orthorhombic magnesium molybdenum nitride Mg3MoN3 (Cmcm)
functional: DFT-HSE06
average DOS within approximately ±0.4 eV of the Fermi level: 0.078 states/eV per atom

orthorhombic GaB2As2Sb (Imm2), (100)-oriented surface, t_film = 7.1 Å
functional: DFT-r2SCAN
E_surf: 0.69 J m-2

rhombohedral yttrium scandium nitride Y3Sc4N7 (R-3m), neutral native Y interstitial, 42-site supercell, all Δμ = 0 relative to the elemental phases
functional: PET-OMat-S+D3(BJ) (machine-learned potential)
remark: doubtful: a label or description may not fit the structure that was computed
ΔEf: 5.74 eV

hexagonal Ca-Pd-Al compound Ca2PdAl3 (P6_3/mmc)
functional: DFT-r2SCAN
lattice constant a: 5.585 Å
c lattice constant: 8.922 Å
density ρ: 3.686 g/cm^3
average nearest-neighbor distance ⟨dNN⟩: 2.892 Å
closest atom–atom distance: 2.736 Å

hexagonal Ir-Co-Ni compound IrCo2Ni (P-6m2)
functional: DFT-PBEsol
vL (polycrystal): 5.682 km/s
isotropic aggregate VS: 3.098 km/s
Debye temperature (elastic): 453.5 K

orthorhombic bismuth indium sulfide Bi3InS6 (Cmc2_1), neutral Bi on the In site, 40-atom host supercell
functional: DFT-r2SCAN
average outward displacement of the defect's nearest neighbors: 0.162 Å
max. displacement of host atoms: 0.483 Å

monoclinic Tl2ZrCl4Br2 (C2/m)
functional: DFT-r2SCAN
computed largest energy gap near the Fermi level: 3.354 eV
computed gap between the highest occupied and lowest unoccupied levels: 3.354 eV

triclinic manganese titanium selenide Mn2TiSe4 (P1), Sb-on-Se substitution (next to 3 Mn and 1 Ti), 1-in-20 replacement
functional: r²SCAN+rVV10
average DOS within approximately ±0.4 eV of the Fermi level: 0.358 states/eV per atom
spin polarization around the Fermi energy: 63.08 %
net μ_spin per cell: 48.98 μB
largest atomic spin magnetic moment: 4.446 μB

rhombohedral gallium carbide Ga13C2 (R-3m)
functional: DFT-HSE06
computed energy gap: 0.00 eV

cubic VSb3Rh12 (Im-3m)
functional: OFR2
remark: doubtful: it includes the strain energy of another functional's geometry
alloy formation enthalpy from the Pm-3m parent compounds VRh3 and SbRh3: 0.803 meV per atom

η2-AlCu, Bi-on-Al substitution (next to 5 Al and 6 Cu), 1-in-15 replacement
functional: DFT-HSE06
average DOS within approximately ±0.4 eV of the Fermi level: 0.210 states/eV per atom

HfRh6Ge3P (P-6m2), neutral H interstitial, 33-atom cell
functional: rev-vdW-DF2
average DOS within approximately ±0.4 eV of the Fermi level: 0.458 states/eV per atom